{"formula": "t-phase HfO₂ (space group P42/nmc) with 3.12 cation% Si and 3.12 cation% Ce", "case": "zero external stress, random alloy modelled by one Hf₃₀SiCeO₆₄ SQS", "xc": "r²SCAN+rVV10", "remark": "the tetragonal cell is distorted, and is tetragonal only on average", "average AIM (Bader) charge of Si [e]": 3.31, "average AIM (Bader) charge of Hf [e]": 2.74, "average AIM (Bader) charge of Ce [e]": 2.42, "average AIM (Bader) charge of O [e]": -1.37}